Computed values

Task: estimate the DFT (PBEsol) result for a thin film exposing the (110) face of ThSiO4 (~13 Å thick).
Answer: CBM depth below vacuum 2.8 eV